Computed values

Compound & Case & Method & Remark & Result \\
\hline
MgS₁₋ₓSeₓ (x = 0.75)–Hg₀.₁₂₅Zn₀.₃₁₂₅Mg₀.₅₆₂₅Se heterointerface grown on InP(110) & - & HSE06+SOC & - & conduction-band offset (Hg₀.₁₂₅Zn₀.₃₁₂₅Mg₀.₅₆₂₅Se minus MgS₀.₂₅Se₀.₇₅) -0.597 eV; valence-band offset (MgS₀.₂₅Se₀.₇₅ minus Hg₀.₁₂₅Zn₀.₃₁₂₅Mg₀.₅₆₂₅Se) -0.631 eV; calculated energy gap of MgS₀.₂₅Se₀.₇₅ 3.614 eV; calculated energy gap of Hg₀.₁₂₅Zn₀.₃₁₂₅Mg₀.₅₆₂₅Se 2.386 eV \\
Te in place of Si at the interface of TiSi(111) on Si(001) & 1.12×10¹⁴ per cm² & r²SCAN & a lone dopant may differ; an idealized interface; this method failed its lab check & energy on the substitutional site in the interior of Si relative to the main interface site 1.86 eV; ΔE (substituting for Si in Si atomic layer 7, with respect to the main interfacial site) 1.85 eV; energy change on moving the impurity from the main interface site to a substitutional site in the third atomic layer of Si 0.66 eV; energy change on moving the impurity from the main interface site to a substitutional site in the second atomic layer of Si 0.34 eV; ΔE vs. main interface site (Si site, atomic layer 1 of Si) 0.00 eV; energy change on moving the impurity from the main interface site to the Si site in the bulk of TiSi 2.23 eV \\
R-3c Ti2O3(11-20) on P3121 Te(10-10) & - & r²SCAN+rVV10 & - & shortest film–substrate distance 2.65 angstrom; interface dipole potential -0.72 eV \\
Ge in Ta at 650 K & - & r²SCAN & - & ΔG_seg (bulk → GB) -1.172 eV; lowest site segregation energy ΔE_seg -1.900 eV; volume change per solute atom -3.065 Å3 \\
Mo₂GaC(101̄0) [P6₃/mmc] on top of LuPO₄(100) [I4₁/amd] & - & r²SCAN+rVV10 & this method failed a lab check: work of separation & work per unit area to separate the interface into two free surfaces 0.49 J/m2 \\
TiB on diamond(001) & - & r²SCAN with HSE06 band edges & this method failed its lab check & Schottky barrier Φn 3.71 eV; Schottky barrier Φp 1.59 eV \\
Sr(101̄0) [P6₃/mmc] on top of GeO₂(100) [P4₂/mnm] & - & r²SCAN+rVV10 & - & shortest film–substrate distance 2.33 angstrom; interface dipole potential -2.89 eV \\
B₆P(011̄2) [R3̄m] on ZnS(110) [F4̄3m] & - & r²SCAN+rVV10 with HSE06 band edges & - & valence-band offset (B₆P minus ZnS) 0.77 eV; conduction-band offset (B₆P minus ZnS) 0.56 eV \\
Y₅Sn₃/SiGe(001) & - & r²SCAN with HSE06 band edges & this method failed its lab check & Schottky barrier Φn 0.48 eV; Schottky barrier Φp 0.55 eV \\
Pd(001) on TaSi2(10−11) (C40 structure) & - & r²SCAN+rVV10 & this method failed its lab check & reversible work per unit area to separate the interface into two free surfaces 4.43 J/m2; W_adh (upper limit 2 × metal surface energy) 4.20 J/m2; contact angle θ 0 degrees \\
P-3m1 La2O3(0001) on R-3m Sr2NI(0001) & - & r²SCAN+rVV10 & - & work per unit area to separate the interface into two free surfaces 0.30 J/m2; shortest film–substrate distance 3.45 angstrom; interface dipole potential 0.16 eV \\
SrGa₄(101) [I4/mmm] on top of MgAg(111) [Pm3̄m] & - & r²SCAN+rVV10 & - & work per unit area to separate the interface into two free surfaces 1.71 J/m2; shortest film–substrate distance 2.57 angstrom; Φ(SrGa₄) − Φ(MgAg) 0.61 eV \\